Computed values

r2SCAN meta-GGA gives AgIn<sub>2</sub>AsS<sub>2</sub> [No. 119] an atomic volume of 26 Å3/atom.